DFT results

antipolar Pbca phase of Hf0.5Zr0.5O2 with Y and Ta substituted on 6.25% and 6.25% of the cation sites, respectively, clamped to the polar phase's (001) plane at +2% biaxial strain, in its own lowest orientation, one quasi-random Hf14Zr14Y2Ta2O64 cell; HSE06 on r2SCAN+rVV10 geometries (remark: not checked against measurements); highest filled level relative to the polar Pca21 film's (aligned at the anions): -0.07 eV; lowest empty level relative to the polar Pca21 film's (aligned at the anions): -0.17 eV